DFT results

Crystal	Space group	Theory	Result
SrLuAgSe₃	Cmcm, No. 63	r2SCAN+D3(BJ)-ATM	E_f -1.71 eV atom⁻¹
CdPbGePAs	P1, No. 1	PET-OMAD-S (machine-learned potential)	volume per atom 24.3 Å³/atom